Calculated properties

compound & case & method & remark & lower limit of log10 of the uptake rate on Ru(0001) over that on SiOCH (150 °C) & upper limit of log10 of the uptake rate on Ru(0001) over that on SiOCH (150 °C) \\
\hline
bare Ru(0001) surface versus a methylated amorphous SiO2 surface used to model SiOCH, with 2.8 Si-CH3 and 1.4 OH per nm² & initial uptake of (ethylcyclopentadienyl)(pyrrolyl)ruthenium after the inhibitor bis(dimethylamino)dimethylsilane (100 Pa; a layer with a one-molecule gap in each cell wherever it stays, which leaves SiOCH with none), precursor at 10 Pa & transition-state theory on rev-vdW-DF2//r2SCAN+rVV10 (no better than guessing on published processes) & this method missed its lab check on sticking probabilities; first steps on ideal surfaces, not a film's selectivity; one patch of a glass that a learned potential made; the limits are for a further step that takes 1 s or no time; the slab may have a lower form; this approach missed its lab check on selectivity; uptake on Ru(0001) is rough & 7.7 & 12.8 \\